DFT results

bare Mo(110), ordered monolayer of the sulfonic acid C8H18O3S (R-SO3H → RSO3* + ½ H2, R = octyl), 4.77 molecules per nm², 1 per cell by optB88-vdW on rev-vdW-DF2 geometries (remark: this kind of calculation missed its lab check; such changes were mostly too negative; noisy by about 0.05 eV) → change in work function on coating -3.06 eV
monoclinic HfO2, Ba-for-Hf substitution (Ba_Hf), total magnetization (μB): 1 for q = -1, 0 for q = -2 by HISS (remark: one charge is never the lowest (negative U); the host also self-traps holes; such values missed their lab check) → emission width at 0 K (hole capture at charge -2) 0.46 eV
(101) surface of α-cristobalite SiO2 with a single-silanol density of 4.9 nm⁻², C atom (in C6H15O3Si; bonded to 3 H and C; one of 3 alike) of the adsorbed product of the step O-H* + Si(OEt)4 → O-Si(OEt)3* + EtOH, adsorbed at a surface density of 0.61 × 10¹⁴ per cm² by r²SCAN+rVV10 (remark: the product may have lower forms) → bond length C-H 1.09 Å, bond length C-C 1.51 Å, height above the adsorbate-free surface's top heavy atom 1.4 Å
clean Si(001)-2x1, P top layer, reaction 2 P (top layer) → P2(g) + a dimer vacancy (desorption of a group V dimer) at the two atoms of one dimer (bare P and bare P), surface supercell of 2.36 nm² by r²SCAN+rVV10 (remark: not checked against measurements; for the first to leave a perfect terrace) → reaction energy (to the separated products) 5.81 eV
pair of neutral F and K atoms in vacuum, CM-frame energies, classical scattering off the repulsive wall of the lowest electronic state found by scalar-relativistic CCSD(T) (remark: not checked against measurements) → momentum-transfer cross section (at 100 eV) 2.23 Å², momentum-transfer cross section (at 300 eV) 1.28 Å², momentum-transfer cross section (at 1000 eV) 0.595 Å², momentum-transfer cross section (at 3000 eV) 0.237 Å²
gas-phase dissociation AlMe3(py)⁺ → AlMe2(py)⁺ + CH3, py: pyridine by ωB97M-V//ωB97X-D3(BJ) (remark: not checked against measurements) → dissociation energy at 0 K 0.47 eV
amorphous Ga-Zn oxide (Ga:Zn = 1:1), O atom (bonded to 4 Zn at 1.94 to 2.11 Å), defect-free, quenched sample 2 by r²SCAN with semicore states (remark: such values missed their lab check; a learned potential made the glass) → quadrupole coupling C_Q of ¹⁷O -2.79 MHz
pair of neutral Br and Nb atoms in vacuum, lowest-energy electronic solution found, head-on encounter, energy as ECM by scalar-relativistic MP2 (remark: not checked against measurements) → distance of closest approach (at 30 eV) 1.412 Å, distance of closest approach (at 100 eV) 1.139 Å, distance of closest approach (at 300 eV) 0.880 Å, distance of closest approach (at 1000 eV) 0.629 Å, distance of closest approach (at 3000 eV) 0.4531 Å
isolated Mo adatom on Ta(110) with 25% In in the top layer by transition-state theory on PBEsol with r²SCAN+rVV10's prefactor (remark: not checked against measurements; the added element's arrangement is assumed; the prefactor is assumed, and may be tenfold off) → rate per path of exchange with a surface atom (25 °C) 0.0016 s⁻¹, rate per path of exchange with a surface atom (100 °C) 2.3 s⁻¹, rate per path of exchange with a surface atom (250 °C) 9000 s⁻¹, rate per path of exchange with a surface atom (400 °C) 900000 s⁻¹
CH3C(C)CH2 adsorbed on W(110) by r²SCAN+rVV10//rev-vdW-DF2 (remark: the same calculation in rev-vdW-DF2 missed its lab check) → formation energy (against CH4(g) and H2(g)) 2.27 eV
a-In-Ga-O (cation ratio In:Ga = 1:1), metal atom (of those within 4 Å) whose 1s level changes most at an O vacancy (charge +2) by HSE06 ΔSCF on r²SCAN geometries (remark: not checked against measurements; a learned potential made the glass; without the cell's charged background, about 0.2 eV higher per unit of positive charge; some sites include a lasting rearrangement of the glass) → core-level In 3d binding-energy shift (relative to its element's mean in the defect-free film, mean over the 4 sites where it's bonded to 5 O) 0.35 eV, core-level In 3d binding-energy shift (relative to its element's mean in the defect-free film, mean over the 4 sites where it's bonded to 6 O) -0.19 eV
pair of neutral Te and Ba atoms in vacuum, lowest-energy electronic solution found, head-on encounter, energy as ECM by scalar-relativistic ωB97M-V (remark: not checked against measurements) → distance of closest approach (at 1 eV) 2.255 Å, distance of closest approach (at 3 eV) 2.163 Å, distance of closest approach (at 10 eV) 1.963 Å, distance of closest approach (at 30 eV) 1.683 Å, distance of closest approach (at 100 eV) 1.333 Å, distance of closest approach (at 300 eV) 1.030 Å
a-Ga-Zn-O (cation ratio Ga:Zn = 2:1), O atom (bonded to 2 Ga and 1 Zn; 3.17 Å from the defect) at an O vacancy holding one H (charge +1; as H on metal; the missing O was bonded to 3 Ga; nearest metals Ga at 1.9 Å, Ga at 2.4 Å, Ga at 2.6 Å, Ga at 3.0 Å and Zn at 3.3 Å) by HSE06 on r²SCAN geometries (remark: such values missed their lab check; a learned potential made the glass; includes a lasting rearrangement of the glass) → quadrupole coupling C_Q of ¹⁷O 4.40 MHz
gas-phase reaction MoH2Cp2 + SiH3OSiOSiH3 → MoH(SiH(OSiH3)2)Cp2, second reactant: a molecular model of a twofold Si, which is a silylene; surface modeled: silica by ωB97X-D3(BJ) → Mo-H distance (reacting bond in the first reactant) 1.67 Å, Mo-H Mayer bond order (reacting bond in the first reactant) 0.84, Hirshfeld charge on the Mo in the first reactant 0.35 e
initially bare NiO(100), after replacing 5.8 O per nm² by 2 Cl each, 1.38 nm² cell by r²SCAN+rVV10 (remark: a rebuilt layer, which a real surface needn't reach) → number of broken back bonds in the cell 7
the gas-phase dissociative electron attachment e⁻ + TiCl3Br → TiCl3 + Br⁻ by B2GP-PLYP-D3(BJ)//ωB97X-D3(BJ) (remark: not checked against measurements) → thermochemical threshold energy at 0 K 0.18 eV
clean Cu(100), surface Cu atom (bonded to 8 Cu, and to Si of the adsorbate; level with the adsorbate-free surface's top heavy atom) beside reacted SiH4 (split into SiH2 (on Cu) and 2 × H (on Cu)), adsorbed at a surface density of 0.99 × 10¹⁴ per cm² by RPBE ΔSCF on r²SCAN+rVV10 geometries (remark: its lab check passed, but had no case like this; other products may be lower) → core-level Cu 2p3/2 binding energy (from the Fermi level, calibrated to one measured line) 932.75 eV, core-level Cu 2p3/2 binding-energy shift (relative to the substrate's own line) -0.06 eV
am-InGaZnO4 with a surface OH concentration of 6.9 per nm², C atom (in a molecule with no bond to the surface; bonded to 3 C and Ru; one of 2 alike) of intact adsorbed Ru(EtCp)2, adsorbed at a surface density of 0.86 × 10¹⁴ per cm² by r²SCAN ΔSCF on r²SCAN+rVV10 geometries (remark: its lab check passed, but had no case like this; one small patch, and a learned potential made the glass; the surface is metastable, as it has a lower form) → core-level C 1s binding energy (from the vacuum level of the adsorbate-free surface, calibrated to one measured line) 289.55 eV
wurtzite Al0.67Sc0.33N(0001) capacitor with short-circuited Pt(111) electrodes, 10 cation planes thick, ordered alloy with zigzag chains of the rarer cation, fcc Pt strained to fit the film, abrupt single-domain model, at the interface that the polarization points away from by r²SCAN+rVV10 (remark: not checked against measurements) → distance from the film's outermost cations to the electrode's first plane 2.57 Å, buckling of the electrode's first plane 0.39 Å, Bader charge of the nearer half of the electrode 0.65 e/nm², mean Bader charge of the film's outermost N -1.82 e, greatest height of the film's N beyond its outermost cations 0.50 Å
gaseous MoOFCl, name: chlorofluorooxomolybdenum by ωB97M-V//ωB97X-D3(BJ) → Mo 4d share of the extra electron's orbital in the relaxed anion 71 %, Mo 5s share of the extra electron's orbital in the relaxed anion 25 %, root-mean-square radius of the extra electron's orbital in the relaxed anion 1.5 Å
gas-phase dissociation nPrNH2⁺ → nPr⁺ (rearranged) + NH2, parent molecule: propylamine by ωB97M-V//ωB97X-D3(BJ) (remark: not checked against measurements) → dissociation energy at 0 K 2.06 eV
OH/H-terminated Ge(100)-(2×1) (one of each per dimer, all OH on the same side of the dimer row), band of the bend of OH bonded to Ge and Hf (the higher in wavenumber of 2 such; one mode per cell) at the reacting site after the step O-H* + HfCl4 → O-HfCl3* + HCl, simulation cell of 1.3 nm² by rev-vdW-DF2 (remark: the product may have lower forms) → harmonic wavenumber 999 cm-1
an extra Mo atom in amorphous GeSe2, charge 0, mean over cells' lowest sites by r²SCAN+rVV10 on r²SCAN geometries (remark: not checked against measurements; a learned potential made the glass; the guest binds to a flaw of the glass in some cells; the glass settled further in some cells) → solution energy (against bulk Mo) -0.15 eV, solution energy (against a free Mo atom) -6.14 eV
aqueous-phase scission of the aluminum–oxygen bond in AlF2(H2O)-OAl(OH)2(H2O) (a molecular model for Al2O3) by H2O2 (whose oxygen–oxygen bond stays intact), 3 extra explicit H2O, [etchant] = 1 M, incoming ligand coordinates to the metal first by ωB97M-V/C-PCM//B3LYP-D4 (remark: this method missed its lab check; includes the metal's uptake of water; the metal may hold too few waters; forms with a further bridge, which can be much lower, were left out) → Gibbs energy of the product complex relative to the separated reactants (25 °C) 1.4 kJ/mol